DFT results

Al16 Ir7 Ti6 (No. 225), manganese substituting for iridium (site 1 of 2), substitution level 1/7 by DFT-r2SCAN -> ΔE_sub 2.72 eV
In1 Nb1 O4 (No. 30), neutral indium antisite on the niobium site, 24-site supercell by r²SCANh -> calculated maximum gap around the Fermi energy 3.084 eV, calculated HOMO-LUMO energy gap ΔE_HL 1.317 eV, total spin magnetic moment of the cell 2 Bohr magnetons, largest local spin magnetic moment μ_spin 0.792 Bohr magnetons
La3Cu (Imm2), (100) surface, 9.0 Å film by HISS -> DOS within ~0.2 eV of E_F 0.861 states/eV per atom
kappa-phase Zr₉Mo₄O₃ by DFT-HSE06 -> enthalpy of formation -1.13 eV/atom
Cs2 Mo1 O2 S2 (No. 15) by DFT-PBEsol -> volume 28.1 Å³ per atom
B1 Mg1 Ni3 (No. 221), neutral boron monovacancy, 35-site supercell by DFT-r2SCAN (remark: doubtful: the average over energy may be far from the value at the Fermi level itself, and can even change the other way) -> DOS within ~0.4 eV of E_F 0.486 states/eV per atom
C3 Mo1 Ti2 W1 (No. 1), chromium substituting for titanium (site 2 of 2), substitution level 1/8 by BEEF-vdW -> DOS within ~0.4 eV of E_F 0.395 states/eV per atom
Sb1 Se3 Te4 Y8 (No. 166), bromine substituting for tellurium (site 1 of 2), substitution level 1/8 by DFT-r2SCAN (remark: doubtful) -> c lattice constant 21.09 angstrom
HgP2 (Cm), (11-20) surface, 8.3 Å film by DFT-r2SCAN -> mean nearest-neighbor separation 2.413 angstrom, film thickness (nucleus to nucleus) 6.698 angstrom, smallest interatomic separation 2.098 angstrom
Ag1 Au2 Sr1 Zn2 (No. 164) by DFT-r2SCAN -> DOS within ~0.2 eV of E_F 0.371 states/eV per atom
Ca1 O6 Ru2 (11-20) surface (No. 162), slab thickness = 7.8 Å by DFT-PBEsol -> work function Φ 5.05 eV
ordered Ga₀.₂Al₀.₈N (No. 8) by DFT-PBEsol -> calculated maximum gap around the Fermi energy 3.163 eV, calculated HOMO-LUMO energy gap ΔE_HL 3.163 eV
La2 Ni2 P1 Sb1 (No. 187) by DFT-PBEsol -> DOS within ~0.4 eV of E_F 0.596 states/eV per atom
β-Y₂Si₂O₇, barium substituting for yttrium, substitution level 1/6 by DFT-r2SCAN -> calculated maximum gap around the Fermi energy 5.323 eV, calculated HOMO-LUMO energy gap ΔE_HL 0.000 eV
Fe2PtPdNi2 (P4/mmm), (110) surface, 3.7 Å film by r²SCAN+rVV10 -> magnetic moment per atom 1.47 μB/atom
Ag1 B1 Pd1 Pt1 (No. 160), neutral platinum monovacancy, 28-site supercell by DFT-HSE06 -> DOS within ~0.4 eV of E_F 0.186 states/eV per atom